DFT results

| formula | system | functional | remark | Ga 1s binding energy shift without final-state effects, relative to the Ga average in the defect-free film [eV] | initial-state chemical shift of the Ga 1s XPS binding energy from the same atom's defect-free value [eV] |
|---|---|---|---|---|---|
| amorphous InGaZnO4 quenched at 3 K/ps | Ga atom (bonded to 4 O; 2.66 Å from the defect) at interstitial H (charge -1; as a hydroxyl; nearest metals Ga at 2.2 Å, In at 2.5 Å, Zn at 2.6 Å, Ga at 2.7 Å and Ga at 2.8 Å) | r2SCAN meta-GGA | not checked against measurements; a learned potential made the glass; it may ionize in a larger cell; metals trap two of the electrons, and in HSE06 such forms are almost never as stable as charge +1; includes a lasting rearrangement of the glass; without the cell's charged background, about 0.2 eV higher per unit of positive charge; with the core hole its sign may differ | -0.04 | 0.02 |